Relaxed structures from a DFT study of the reaction Al(CH3)3Br* → Al(CH3)3* + Br* on Al-terminated Al3Ta(110) precovered with 8.6 C per nm²

They can include metastable forms and reference structures, such as a clean host or a free molecule. Learned potentials proposed many of the starting structures, and made any amorphous part.

A slab (Al66C12Ta18), relaxed in rev-vdW-DF2 with the first 48 atoms held:
96
Lattice="10.8783 0 0 -2.7196 12.8247 0 0 0 27.5" pbc="T T F"
Al 1.36 2.138 6
Al 4.079 2.138 6
Al 6.799 2.138 6
Al 9.518 2.138 6
Al -1.36 6.412 6
Al 1.36 6.412 6
Al 4.079 6.412 6
Al 6.799 6.412 6
Al -1.36 10.687 6
Al 1.36 10.687 6
Al 4.079 10.687 6
Al 6.799 10.687 6
Al 0 0 7.36
Ta 2.72 0 7.36
Al 5.439 0 7.36
Ta 8.159 0 7.36
Ta 0 4.275 7.36
Al 2.72 4.275 7.36
Ta 5.439 4.275 7.36
Al 8.159 4.275 7.36
Al 0 8.55 7.36
Ta 2.72 8.55 7.36
Al 5.439 8.55 7.36
Ta 8.159 8.55 7.36
Al 1.36 2.138 8.72
Al 4.079 2.138 8.72
Al 6.799 2.138 8.72
Al 9.518 2.138 8.72
Al -1.36 6.412 8.72
Al 1.36 6.412 8.72
Al 4.079 6.412 8.72
Al 6.799 6.412 8.72
Al -1.36 10.687 8.72
Al 1.36 10.687 8.72
Al 4.079 10.687 8.72
Al 6.799 10.687 8.72
Ta 0 0 10.079
Al 2.72 0 10.079
Ta 5.439 0 10.079
Al 8.159 0 10.079
Al 0 4.275 10.079
Ta 2.72 4.275 10.079
Al 5.439 4.275 10.079
Ta 8.159 4.275 10.079
Ta 0 8.55 10.079
Al 2.72 8.55 10.079
Ta 5.439 8.55 10.079
Al 8.159 8.55 10.079
Al 1.263 2.148 11.265
Al 6.724 2.12 11.255
Al 9.466 2.059 11.281
Al 4.013 2.169 11.27
Al 4.104 10.722 11.38
Al 6.887 6.327 11.516
Al -1.292 6.414 11.505
Al 4.14 6.423 11.5
Al -1.378 10.704 11.512
Al 1.45 6.323 11.555
Al 1.368 10.806 11.587
Al 6.831 10.759 11.571
Ta 2.57 0.333 12.664
Ta 7.97 0.227 12.761
Ta 0.051 4.05 12.816
Ta 8.171 8.467 12.77
Ta 2.73 8.567 12.767
Al 8.14 3.683 12.853
Ta 5.477 4.061 12.865
Al 5.414 8.872 12.949
Al -0.008 8.819 12.963
Al 10.802 0.22 13.127
Al 5.282 0.43 13.051
Al 2.674 3.349 13.301
C 1.105 2.075 13.396
C 6.612 2.166 13.351
C 1.626 5.157 13.495
C 7.047 5.289 13.472
C 4.299 7.179 13.535
C -1.134 7.161 13.61
C 1.647 10.082 13.736
Al 3.725 10.878 14.024
Al 0.719 6.712 14.306
Al 6.171 6.86 14.252
C -1.285 12.083 14.297
Al 8.781 5.632 14.422
Al 3.347 5.691 14.357
Al 8.461 10.488 14.449
C 9.229 0.623 14.475
C 9.383 3.705 14.482
C 4.185 3.91 14.479
C 3.935 0.623 14.619
Al 0.651 11.52 14.614
Al -0.31 2.147 14.963
Al 7.867 2.129 15.019
Al 5.129 2.23 15.076
Al 6.061 11.573 15.18
Al 2.01 0.98 15.258
